Calculated properties

Y4STe5 (space group C2/m) by DFT-r2SCAN → volume 33.2 Å^3/atom
Ca$_{3}$Cu$_{4}$In$_{2}$ (space group C2/m) by DFT-PBEsol → formation energy -0.19 eV/atom